Within HSE06, N-site As complexed with Ga-site Mn in GaN (charge -1, spin 5/2, about C3v symmetry, nucleus: Ga with 4 N at 1.96 to 1.98 Å, 5.66 Å from the atom with the most spin) (remark: the isotropic part lacks core polarization) is found to have a principal value of A(⁶⁹Ga) closest to zero of -1.59 MHz, a ⁶⁹Ga A-tensor eigenvalue of intermediate magnitude of -2.20 MHz and a ⁶⁹Ga A-tensor eigenvalue of largest magnitude of -2.20 MHz.